With LDA, we obtain for Mg4Au3In in R-3m, No. 166 (remark: doubtful: it includes the strain energy of another functional's geometry) a formation energy of -0.49 eV/atom.
With r²SCAN, we obtain for a Ti_{Mo} center in MoCoNi2Si5 in I-4m2, No. 119 (on 1 of 5 sublattice sites) a lattice parameter a of 3.774 angstrom, a lattice parameter c of 16.81 angstrom, a mean dopant–neighbour distance over the 10 closest atoms of 2.603 angstrom and a change in average atomic volume of 0.023 %.
With r²SCAN, we obtain for SrZrN2 in Imma, No. 74 an electronic density of states near the Fermi level (within about 0.4 eV) of 0.169 states/eV per atom.
With GGA-PBEsol, we obtain for CsZnAs(11-20) in P-6m2, No. 187 (t_film = 10.6 Å) a surface energy per unit area of 0.36 J m-2.
With MACE-MPA-0 (machine-learned potential), we obtain for SnGe2SiC2 in P1 (remark: doubtful: it relaxed to a cell whose proportions differ from the given one's by over 8%) a polycrystalline transverse sound velocity of 2.344 km/s and an elastic-constant Debye temperature TD of 307.8 K.
Calculations on PdNiSb4 in P21/c with LDA (remark: doubtful: it includes the strain energy of another functional's geometry) yield a formation energy of -0.21 eV/atom.
Calculations on a sheet of BiSb3S3Te3 in Pm (2 layers) with mTASK (remark: doubtful) yield an electron affinity χ of 3.72 eV.
Calculations on the (110) surface of TiSnS4 in Imma (7.5 Å film) with HSE06 yield an electron affinity χ of 5.25 eV.
With GGA-PBEsol, we obtain for HfTa2Ge2 in P4/mbm, No. 127 an electronic density of states near the Fermi level (within about 0.4 eV) of 0.346 states/eV per atom.
With r2SCAN+D3(BJ), we obtain for a Te_{Se} center (site 7 of 9) in Hf5SSe9 in P1, No. 1 (on 1 of 18 sublattice sites) a lattice parameter a of 3.751 angstrom, a cell parameter along the b axis of 6.235 angstrom, a lattice parameter c of 16.29 angstrom, a mean dopant–neighbour distance over the 3 closest atoms of 2.861 angstrom and a change in average atomic volume of 1.532 %.
Calculations on a Bi_{In} center in L12 Pt3In in Pm-3m, No. 221 (on 1 of 8 sublattice sites) with optB88-vdW (remark: doubtful: it includes the strain energy of another functional's geometry) yield a substitution energy E_sub of 1.01 eV.
Calculations on YAg8(100) in I4/mmm, No. 139 (t_film = 8.8 Å) with SCAN+rVV10 (remark: doubtful) yield an electronic density of states near the Fermi level (within about 0.2 eV) of 0.460 states/eV per atom.
Calculations on Ti2Se in C2/m, No. 12 with PET-OMat-S (machine-learned potential) yield a formation energy of -0.80 eV/atom.
With BEEF-vdW, we obtain for BaPb4Se5(010) in Immm, No. 71 (t_film = 12.4 Å) an electron affinity χ of 3.20 eV.
Calculations on a Cl_{Se} center in Pb4SSeTe2 in R-3m, No. 166 (on 1 of 4 sublattice sites) with PET-OMAD-S (machine-learned potential) yield a substitution energy E_sub of -0.46 eV.
With r²SCAN, we obtain for a Hg_{Cd} center in wurtz-stannite Cu2CdSnS4 (on 1 of 4 sublattice sites) a lattice parameter a of 7.853 angstrom, a cell parameter along the b axis of 6.725 angstrom, a lattice parameter c of 6.436 angstrom, a mean dopant–neighbour distance over the 4 closest atoms of 2.576 angstrom and a change in average atomic volume of 0.180 %.